formula; symmetry; case; method; remark; result
RhReZr2; P4/mmm; on the lattice of Zr2FeRh; r2SCAN; doubtful; average Fermi velocity 4.926 10⁵ m/s
PtSnHf2S8; P3m1; -; r2SCAN+rVV10; -; E_form -1.22 eV atom⁻¹
InGeSbS; P3m1; -; HSE06+D3(BJ); doubtful: the cell may not be fully relaxed; calculated energy band gap 0.64 eV
cadmium diarsenide (CdAs2); I4_122; -3% biaxial strain in the (001) plane; PBEsol; -; softest optical mode frequency at q = 0 (negative if unstable) 46.35 cm^-1
iron chromium sulfide (FeCr2S4); C2/m; -; optB88-vdW; -; mean density of states in a window of roughly ±0.2 eV centred on EF 0.754 states/eV per atom
antifluorite dimagnesium carbide; -; +2.25% biaxial strain in the (110) plane; PET-OMat-S (machine-learned potential); -; volume per atom 14.1 Å3/atom
CuMg4Si; I422; -; LDA; -; mean density of states in a window of roughly ±0.2 eV centred on EF 0.352 states/eV per atom
Al3Ni2IrY3; P-62m; on the lattice of Y3IrPd2Al3; PBEsol+DMFT; -; "largest screened d-shell local moment in the paramagnetic phase 0.050 μB; highest instantaneous on-site magnetic moment of the d electrons 1.002 μB; quasiparticle mass enhancement factor m*/mb 1.063"